Crystal, Symmetry, System, Theory, Remark, Result
Nb2Se5, "I4/mmm, No. 139", -, DFT (PBE), -, average volume per atom 40 A^3/atom
In2Al4AsPSb4, "P3m1, No. 156", +3.38% [1-100]/[11-20] shear strain, PBE0, doubtful: it includes the strain energy of another functional's geometry, strain energy per atom 3.425 meV atom⁻¹